First-principles data

At the r2SCAN+rVV10 level, a single WSe₂ sheet placed on a single polar sheet of CuBiP₂Se₆ (2×2 on 1×1 cells, the polar layer strained to fit) (remark: not checked against measurements) shows an in-plane biaxial strain of the CuBiP₂Se₆ layer of 0.74 %, a magnitude of the electrostatic potential step across a lone CuBiP₂Se₆ layer on this lattice of 0.281 V and an in-plane biaxial strain of the WSe₂ layer of 0.00 %.